Computed values

crystal; symmetry; system; theory; remark; average electron effective mass [m₀]; observed
monoclinic InGa5P2As4; #6; -; GGA-PBEsol; -; 0.04; -
monoclinic Sn2BiScSe2S3; #8; -; GGA-PBEsol; -; 0.23; -
monoclinic PbCd2S3; #15; -; r2SCAN-L; -; 0.27; -
orthorhombic ordered MgSe0.5S0.5; #26; -; r²SCAN; -; 0.25; -
tetragonal CuCd2GaS4; #121; under uniaxial strain of -1% in the [001] direction; HSE; -; 0.18; -
tetragonal BaBiSe2F; #129; under uniaxial strain of +1.5% in the [110] direction, other dimensions fixed; GLLB-SC; -; 0.18; -
triclinic C11H24Cl6Ga2Te2; #2; -; MVS; -; 2.94; -
tetragonal GaAsS4; #82; -; SCAN+rVV10; -; 0.74; -
monoclinic C3H9Br2IS; #15; -; GGA-PBEsol; doubtful; 3.42; -
C3H12InN; R3m; -; r2SCAN+D3(BJ); doubtful: it relaxed to a cell whose proportions differ from the given one's by over 8%; 3.18; -
CdMg7S6Se2; P3m1; +3% biaxial strain in the (0001) plane; r²SCAN; -; 0.30; -
Mg2SiGeP2As2; P1; P1 order with 58% unlike pairs; PBEsol+D3(BJ); -; 0.56; -
cubic Sc2Hg3Sb4; #215; under uniaxial strain of +3.6% in the [110] direction, other dimensions fixed; r²SCAN; -; 0.10; -
rhombohedral C4Si; #160; -; GGA-PBEsol; -; 0.42; -
C20H14N4; P-1; at 3 GPa; PBEsol+D3(BJ); -; 1.69; -
rhombohedral HfTiNi2Si2; #160; biaxial ε∥ = -0.5%, (0001) plane; r²SCAN; -; 0.78; -
Hg6TeS3Se2; -; sheet, +0.8% biaxial strain in its plane; LDA; -; 0.22; -
HgZn3S4; P3m1; +2% biaxial strain in the (0001) plane, other dimensions held; TASK; -; 0.23; -
trigonal TeAsBr; #156; lattice parameters set to TeAsI values; LDA; -; 0.20; -
tetragonal Lu2CrAlO6; #123; -; GGA-PBEsol; not the ground state; 0.46; -
orthorhombic tribromofluoromethane (CBr3F); #62; at 3 GPa; rVV10; doubtful; 1.02; -
monoclinic Rb3KCu2Sb2; #6; under uniaxial strain of -2.4% in the [100] direction; r²SCAN; -; 0.48; -
hexagonal ordered W0.25Mo0.75Se2; #187; biaxial ε∥ = -3%, (0001) plane; LDA; -; 0.44; -
monoclinic CuAsO4; #12; -; MGGAC; doubtful; 4.84; -
orthorhombic Ag2BiSbS2Cl4; #38; -; PBEsol+D3(BJ); -; 0.36; -
monoclinic Si4H8N2S2; #15; -3% biaxial strain in (100), no Poisson relaxation; r2SCAN+rVV10; -; 1.38; -
brookite (titanium dioxide); -; -; TASK; -; 1.51; TiO2 (anatase, I41/amd): electron mass 1 m_e (smallest effective mass, slightly oxygen-deficient)
fcc xenon; #225; -; HSE12; -; 0.40; -
monoclinic C20H8S2; #14; -; rVV10; doubtful; 9.18; -
C13H10N4Se5; C2; -; LDA; doubtful; 2.66; -
15R-SiC; R3m; +1.6% uniaxial strain along [1-100]; GFN1-xTB (tight binding); -; 0.56; unstrained SiC (15R, R3m): electron mass 1 m_e
orthorhombic C14H8Se2; #61; at 1 GPa; rVV10; -; 1.93; -